{"compound": "BaMg2LaFe intermetallic", "space_group": "P4/mmm, tetragonal", "system": "-1% biaxial strain in the (001) plane", "method": "DFT (PBEsol)", "volume per atom [Å3/atom]": 27}
{"compound": "Rb2SeI6", "space_group": "Fm-3m, cubic", "method": "DFT-LDA", "remark": "doubtful", "m_h* (harmonic average over directions) [m_e]": 0.809}
{"compound": "manganese zinc germanide Mn6ZnGe", "space_group": "P-6m2, hexagonal", "method": "AM05", "remark": "doubtful: it includes the strain energy of another functional's geometry", "ΔH_f [eV per atom]": 0.0}
{"compound": "RhIn2 intermetallic", "space_group": "I4/mcm, tetragonal", "method": "BLYP", "ΔH_f [eV per atom]": -0.3}
{"compound": "cesium strontium zinc sulfide Cs2SrZn2S4", "space_group": "C2/m, monoclinic", "method": "DFT (PBEsol)", "electron band mass [m_e]": 0.28}
{"compound": "InGaB2As4", "space_group": "Cm, monoclinic", "system": "at 10 GPa", "method": "r2SCANh", "calculated energy gap [eV]": 0.8}
{"compound": "NbWPd8", "space_group": "P4/m", "method": "r2SCAN meta-GGA", "cell length a [angstrom]": 6.268, "unit-cell parameter c [angstrom]": 3.838, "mass density [g/cc]": 12.42, "mean nearest-neighbour distance [angstrom]": 2.735}
{"compound": "Ti5In intermetallic", "space_group": "Cmmm, orthorhombic", "system": "+0.75% uniaxial strain along [010]", "method": "AM05", "calculated energy gap [eV]": 0.0}